First-principles data

amorphous InGaZnO4 of low density (4.75 g/cm³), O atom (bonded to 3 In; 3.88 Å from the defect) at an O vacancy holding two H (charge 0; as two H on metals; the missing O was bonded to 2 In and 1 Ga; nearest metals Ga at 1.9 Å, In at 2.3 Å, In at 2.3 Å, In at 3.5 Å and Zn at 4.0 Å) by HSE06 on r2SCAN geometries (remark: such values missed their lab check; a learned potential made the glass) → electric quadrupole coupling constant C_Q of the O-17 nucleus 4.29 MHz